Simulation summary

At the PBEsol ΔSCF on r2SCAN geometries level, a pair made of Al incorporated on the Ti sublattice and F incorporated on the O sublattice in rutile TiO2 (space group P4_2/mnm) (charge 0, atom: Ti with 5 O at 1.83 to 1.95 Å and 1 F at 2.18 Å, 2.2 Å from the defect) (remark: such values missed their lab check, which had only other elements) shows a Ti 2p core-level shift (CLS) referenced to the ideal bulk crystal of -0.07 eV. According to HSE06 ΔSCF on r2SCAN geometries, Tc on Ti's site in tetragonal SrTiO3 (space group I4/mcm) (charge +3, atom: Ti with 6 O at 1.93 to 2.00 Å, 5.5 Å from the defect) (remark: such values missed their lab check, which had only other elements) has a Ti 2p core-level shift (CLS) referenced to the ideal bulk crystal of 0.10 eV. According to r2SCAN ΔSCF, Ti in an interstitial position in gallium nitride (GaN) (charge +4, atom: Ti with 6 N at 1.82 to 2.68 Å and 6 Ga at 2.52 to 2.72 Å, part of the defect) (remark: such values missed their lab check, which had only other elements; less sure, as charge may have moved towards the hole) has a Ti 2p core-level binding energy shift relative to substitutional Ti on the Ga site in charge state +1 of 1.37 eV and a Ti 2p XPS shift due to final-state effects (referenced to titanium substituting for gallium in the +1 charge state) of -0.41 eV. At the PBEsol ΔSCF on r2SCAN geometries level, a Ti atom (bonded to 5 N at 2.03 to 2.12 Å and 1 O at 2.21 Å; bonded to the added O; 4.2 Å into the electrode from the electrode's outer plane) at O on N's site (4.2 Å into the electrode from the electrode's outer plane) in a stack of TiN(001)/a-HfO2/TiN(001) stack (remark: atoms' shifts narrowly missed their lab check; one small model of the interface; the stack has a lower, rebuilt form) shows a Ti 2p binding energy shift with respect to the same atom without the defect of -0.03 eV, a contribution of initial-state effects to the titanium 2p XPS shift compared with the same atom without the defect of 0.04 eV and a final-state contribution to the Ti 2p core-level shift relative to the same atom without the defect of -0.07 eV. According to LAK ΔSCF on r2SCAN geometries, a Ti atom (bonded to 5 N at 2.08 to 2.14 Å and 1 O at 2.09 Å; bonded to the added O; 2.1 Å into the electrode from the electrode's outer plane) at O on N's site (in the electrode's outer plane) in a stack of ZrO2 (monoclinic, (010) orientation) between TiN(001) electrode layers (remark: atoms' shifts narrowly missed their lab check; one small model of the interface; the stack has a lower, rebuilt form; the stack's own moments are left out) has a Ti 2p binding energy shift with respect to the same atom without the defect of 0.11 eV. At the r2SCAN ΔSCF level, a pair made of Ti incorporated on the Si sublattice and a C interstitial in 4H-SiC (4H polytype, charge -2, on the Si site with 4 C at 1.88 to 1.89 Å and the C site with 4 Si at 1.88 to 1.90 Å, atom: Ti with 5 C at 1.96 to 2.07 Å, part of the defect) (remark: such values missed their lab check, which had only other elements) shows a Ti 2p core-level binding energy shift relative to substitutional Ti on the Si site in charge state 0 of -2.02 eV, a Ti 2p initial-state CLS vs. Ti_Si (q = 0) of -2.03 eV and a Ti 2p XPS shift due to final-state effects (referenced to titanium substituting for silicon in the 0 charge state) of 0.01 eV. According to r2SCAN ΔSCF, a Ti atom (bonded to 5 N at 1.93 to 2.13 Å; 2.2 Å from the defect's centre; in the electrode's outer plane) at an O vacancy (1.9 Å into the amorphous Ta2O5 from the electrode's outer plane) in a stack of amorphous Ta2O5 sandwiched between TiN(001) electrodes with 5.2 additional O atoms/nm² (remark: atoms' shifts narrowly missed their lab check; one small model of the interface; a lower structure may be missing) has a Ti 2p binding energy shift with respect to the same atom without the defect of -0.35 eV. At the r2SCAN ΔSCF level, Sc on Al's site next to Ti on Al's site in wurtzite AlN (space group P63mc) (charge +1, atom: Ti with 4 N at 1.90 to 1.94 Å, part of the defect) (remark: such values missed their lab check, which had only other elements) shows a Ti 2p core-level binding energy shift relative to substitutional Ti on the Al site in charge state +1 of -0.09 eV, a Ti 2p initial-state CLS vs. Ti_Al (q = +1) of -0.09 eV and a Ti 2p XPS shift due to final-state effects (referenced to titanium substituting for aluminum in the +1 charge state) of 0.00 eV. At the r2SCAN ΔSCF level, a pair made of N incorporated on the O sublattice and Ti incorporated on the Zr sublattice in monoclinic ZrO2 (charge +3, on the O site with 3 Zr at 2.05 to 2.16 Å, atom: Ti with 6 O at 1.91 to 2.54 Å and 1 N at 1.99 Å, part of the defect) (remark: such values missed their lab check, which had only other elements) shows a Ti 2p core-level binding energy shift relative to substitutional Ti on the Zr site in charge state 0 of -0.01 eV, a Ti 2p initial-state CLS vs. Ti_Zr (q = 0) of -0.11 eV and a Ti 2p XPS shift due to final-state effects (referenced to titanium substituting for zirconium in the 0 charge state) of 0.10 eV.